Computed values

O substituting for F in HgGeF6 (space group R-3) (1 in 24) was studied in PBEsol+D3, where its net spin moment of the cell equals 1 μB and its largest spin moment on one atom equals 0.530 μB.
Within DFT-r2SCAN, Al3Co2Ti (space group P4/mmm) is found to have a density of states within about 0.4 eV of the Fermi level of 0.543 states/eV per atom.
Neutral V_Ge (site 5 of 8) in CGe8Sn (space group Cm) (30-atom cell, chemical potentials of the pure elements) was studied in MACE-MPA-0 (machine-learned potential) (remark: doubtful: the cells may differ in a second way, such as a distortion that only some of them made, so their differences needn't come from the stated change), where its formation energy equals -0.22 eV.
The (11-20) surface of Ta4Mo3 (space group R3m) (9.1 Å film) was studied in DFT-HSE06, where its density of states within about 0.2 eV of the Fermi level equals 0.679 states/eV per atom.
Within DFT-PBEsol, neutral Ta_Ru in Ru2TaTi3 (space group P4/mmm) (24-atom cell, chemical potentials of the pure elements) is found to have a formation energy of 2.23 eV.
Br_Se in pyrite-type MgSe2 (1 out of 16) was studied in DFT-r2SCAN, where its substitution energy equals 0.00 eV.
Within DFT-PBEsol, a FePTi(10-10) slab (space group P-62m) (10.2 Å thick) is found to have a density of states within about 0.2 eV of the Fermi level of 0.828 states/eV per atom, a spin polarisation near the Fermi level of -7.08 % and a largest spin moment on one atom of 2.004 μB.
Neutral V_Ir (site 1 of 2) in Ir2Ni (space group Pnma) (24-atom simulation cell) was studied in DFT-PBEsol, where its density of states within about 0.4 eV of the Fermi level equals 1.347 states/eV per atom.
Within PET-OMat-S (machine-learned potential), In_Pt in FeSi-type AlPt (1 out of 16) is found to have a substitution energy of 2.77 eV.
Pd_Ta in Ta (space group Im-3m) (1 out of 32) was studied in DFT-r2SCAN (remark: doubtful), where its substitution energy equals -0.60 eV.
Within DFT-HSE06, Rh_Zn in spinel Ga2O4Zn (space group Fd-3m) (1 out of 4) is found to have a calculated widest gap near the Fermi level of 2.741 eV, a calculated gap between filled and empty levels of 2.741 eV, a net spin moment of the cell of 3 μB and a largest spin moment on one atom of 2.078 μB.
a RuTi3(010) slab (space group Immm) (6.7 Å thick) was studied in DFT (LDA), where its density of states within about 0.2 eV of the Fermi level equals 1.405 states/eV per atom.
Within DFT-PBEsol, an ordered Ta1.5Nb0.5Mn(110) slab (space group P4/mmm) (8.7 Å thick) is found to have a density of states within about 0.2 eV of the Fermi level of 1.070 states/eV per atom.
Within HSE06+D3(BJ), neutral Te_i in Ga8S4SeTe3 (space group P1) (32-atom simulation cell) is found to have a calculated widest gap near the Fermi level of 1.233 eV and a calculated gap between filled and empty levels of 1.233 eV.
a CaCuLaNi(010) slab (space group Amm2) (5.9 Å thick) was studied in MS0, where its work function equals 3.24 eV.
The (110) surface of Fe2Al (space group I41/amd) (5.0 Å film) was studied in DFT-PBEsol, where its work function equals 4.33 eV.